First-principles data

HfAuZn2 in P4/mmm was studied in r2SCAN, where its E_f equals -0.3 eV atom⁻¹.
VCrAlC in P-6m2 was studied in r2SCAN, where its (ρλ)_max (worst transport axis) equals 105 ×10⁻¹⁶ Ω m².
PrNiGe3 in Cmmm was studied in r2SCAN, where its mean Bader basin volume V_Bader of Pr equals 20.1 Å3, its mean Bader basin volume V_Bader of Ni equals 14.2 Å3 and its mean Bader basin volume V_Bader of Ge equals 20.1 Å3.
Within r2SCAN, Tb2ZrSe5 in Pnma is found to have an average electron effective mass of 0.78 mₑ.